First-principles data

Q: What does rev-vdW-DF2 give for Al(N(CH3)3) adsorbed on Al-terminated Al3Ti(110)?
A: The shortest aluminum-aluminum bond from adsorbate to surface is 2.51 angstrom, the adsorbate Al–N bond length is 2.11 angstrom and the longest C–N bond in the adsorbed species is 1.49 angstrom.

Task: estimate the ωB97M-V/SMD//B3LYP-D4 result for the first intermediate in the aqueous cleavage of the Si-O bond of SiF3-OB(OH)2 (a cluster model of borosilicate glass) by H3PO4 (3 further explicit waters, etchant at 1 mol/L, associative path; at this point: adduct).
Answer: Si-O WBO (bond to leaving group) 0.66, IAO net charge q(Si) of the central atom 2.04 e and IAO charge q(O) of the leaving atom -0.87 e